crystal, case, functional, remark, "vacancy-mechanism activation energy referenced to Nb self-diffusion, ΔEm − Eb with Eb positive for attraction [eV]"
Na on Nb's site in amorphous Ni60Nb40, mean over sites, DFT-r2SCAN, this method missed its lab check; a learned potential made the glass; only 1 site gave a value; sites were chosen for an easy hop of the host's atom, -0.51